Simulation summary

KPt<sub>2</sub>Si (P-3m1, #164)
functional: r²SCAN
calculated VBM–CBM gap: 0.00 eV

Sr2ZnN2 (I4/mmm)
functional: r2SCAN+rVV10
ΔH<sub>f</sub>: -0.77 eV atom⁻¹